r2SCAN+rVV10 predicts that C₂₄H₂₄F₆PS₁₆ (space group P1̄) has a mean Bader atomic volume of carbon of 9.3 Å^3, a mean Bader atomic volume of hydrogen of 6.1 Å^3, a mean Bader atomic volume of phosphorus of 2.2 Å^3, a mean Bader atomic volume of sulfur of 23.6 Å^3 and a mean Bader atomic volume of fluorine of 15.3 Å^3. r2SCAN predicts that NiPd₅Se₈ (space group F4̄3m) has a mean Bader atomic volume of nickel of 15.1 Å^3, a mean Bader atomic volume of palladium of 16.9 Å^3 and a mean Bader atomic volume of selenium of 23.1 Å^3. r2SCAN gives LaCuAl3 (space group I4mm) a mean Bader atomic volume of lanthanum of 22.7 Å^3, a mean Bader atomic volume of copper of 25.6 Å^3 and a mean Bader atomic volume of aluminum of 16.6 Å^3. r2SCAN gives Y₂Sc₂BiP (space group I4mm) a mean Bader atomic volume of yttrium of 20.2 Å^3, a mean Bader atomic volume of scandium of 15.1 Å^3, a mean Bader atomic volume of bismuth of 41.8 Å^3 and a mean Bader atomic volume of phosphorus of 31.8 Å^3.